First-principles data

Crystal  Space group  Case  Method  Stable dopant charge state q (the only one) [e]
zinc-blende cadmium telluride  F4̄3m, #216  Ca_{Cd} defect  DD-RSH-CAM  0.00